Crystal; Space group; System; Method; Result
NbSSe; C2/m; -; r²SCAN+D3(BJ); mean Nb–neighbor distance (6 nearest neighbors) 2.536 Å
Y2SnGe; C2/m; 2 + 2 superlattice; HSE; calculated bandgap energy 0.00 eV